With r²SCAN ΔSCF on r²SCAN+rVV10 geometries, we obtain for a surface Ta atom (bonded to 2 H and 10 Ta, and to Si of the adsorbate; 0.1 Å above the adsorbate-free surface's top heavy atom) beside the adsorbed product of the step SiH3* → SiH2* + H* (earlier: SiH4 dissociates at its bond to H) on pristine tantalum (110) substrate (coverage 0.81 per nm²) (remark: its lab check passed, but had no case like this; the product may have lower forms) a Ta 4f7/2 core-level binding energy (CLBE, Fermi-level reference, aligned to one measured peak) of 22.37 eV, a Ta 4f7/2 core-level shift with respect to the substrate line of 0.80 eV, a ΔBE_initial(Ta 4f7/2) vs. substrate peak of 0.90 eV and a final-state term of ΔE_B(Ta 4f7/2) relative to the substrate peak of -0.10 eV.

With r²SCAN ΔSCF on r²SCAN+rVV10 geometries, we obtain for a surface Ta atom (bonded to 5 N, and to N of the adsorbate; 0.4 Å below the adsorbate-free surface's top heavy atom; one of 2 alike) beside intact adsorbed W(NtBu)2(NMe2)2 on clean, distorted cubic TaN(100) surface (coverage 0.65 per nm²) (remark: its lab check passed, but had no case like this; the thin slab distorts; the surface is metastable, as it has a lower form; the slab is probably too thin, so it may be 0.4 eV off; its calibration, in a metal, may not carry over; at best metastable, as a reacted form is lower; a bond of the surface opens) a Ta 4f7/2 core-level binding energy (CLBE, Fermi-level reference, aligned to one measured peak) of 23.89 eV.

Calculations on a surface Ta atom (bonded to 5 O, and to Cl of the adsorbate; 1.9 Å below the adsorbate-free surface's top heavy atom) beside intact adsorbed HfCl4 on a-Ta2O5 with OH coverage of 4.7 nm⁻² (coverage 0.79 per nm²) with PBEsol ΔSCF on r²SCAN+rVV10 geometries (remark: its lab check passed, but had no case like this; one small patch, and a learned potential made the glass; the surface is metastable, as it has a lower form; its calibration, in a metal, may not carry over; less sure for a transition metal in a compound) yield a Ta 4f7/2 binding energy (referenced to the vacuum level of the adsorbate-free surface, calibrated to one measured line) of 30.43 eV.

Calculations on a Ta atom (in Cl4Ta; bonded to 4 Cl, and to 2 O of the surface) of reacted TaCl5 (split into Cl4Ta (on In and O) and Cl (on In)) on clean (111) facet of bixbyite-structured In2O3 (coverage 0.56 per nm²) with PBEsol ΔSCF on r²SCAN+rVV10 geometries (remark: its lab check passed, but had no case like this; its calibration, in a metal, may not carry over; other products may be lower; less sure for a transition metal in a compound) yield a Ta 4f7/2 binding energy (referenced to the vacuum level of the adsorbate-free surface, calibrated to one measured line) of 30.88 eV.